1. HgCr2Se3S in Imm2: DFT (r2SCAN) net magnetization 0.86 μB per atom
2. trigonal Zr3TaGa2N2 in P3m1: DFT (r2SCAN) net magnetization 0.00 μB per atom
3. cubic KF (potassium fluoride) in Fm-3m: DFT (r2SCAN) net magnetization 0.00 μB per atom
4. NiZn3 in I4/mmm: DFT (r2SCAN) net magnetization 0.00 μB per atom
5. trigonal NiHf2N2 in P-3m1: DFT (r2SCAN) (remark: the magnetic order is undecided) net magnetization 0.00 μB per atom
6. trigonal HfTa3C2 in P-3m1: DFT (r2SCAN) net magnetization 0.00 μB per atom
7. FeAsO3 in Pnma: hybrid DFT (HSE06) net magnetization 0.00 μB per atom
8. hexagonal BaGdZn2Ge2 in P63/mmc: DFT (r2SCAN) net magnetization 0.00 μB per atom
9. triclinic Na2Mn3O7 in P-1: DFT (r2SCAN) net magnetization 0.00 μB per atom
10. cubic Zr2Ir6B in Fm-3m: DFT (r2SCAN) net magnetization 0.00 μB per atom
11. delafossite CuScO2 in R-3m: DFT (r2SCAN) net magnetization 0.00 μB per atom
12. monoclinic Hg2VO4 in P21/c: r2SCAN+U net magnetization 0.00 μB per atom
13. rhombohedral Ba3Y4O9 in R32: r2SCAN+rVV10 net magnetization 0.00 μB per atom
14. hexagonal Ba3SbBO3 in P63/mmc: DFT (r2SCAN) net magnetization 0.00 μB per atom
15. β-hafnium molybdate: DFT (r2SCAN) net magnetization 0.00 μB per atom
16. triclinic AlSbO4·H2O in P-1: DFT (r2SCAN) net magnetization 0.00 μB per atom
17. orthorhombic InGaTeS2 in Cmc21: r2SCAN+rVV10 net magnetization 0.00 μB per atom
18. Mn5GeSi2 in Amm2: DFT (r2SCAN) net magnetization 1.79 μB per atom
19. Ga4V2O9 in P-3c1: hybrid DFT (HSE06) net magnetization 0.00 μB per atom
20. hexagonal Th3Pt5 in P-62m: DFT (r2SCAN) net magnetization 0.00 μB per atom
21. orthorhombic LaFeCo in Imma: DFT (r2SCAN) net magnetization 1.02 μB per atom
22. rhombohedral Te4O9 in R-3: DFT (r2SCAN) net magnetization 0.00 μB per atom
23. monoclinic LiCaMgSiN3 in C2/m: DFT (r2SCAN) net magnetization 0.00 μB per atom
24. orthorhombic In2Te in Pnma: r2SCAN+rVV10 net magnetization 0.00 μB per atom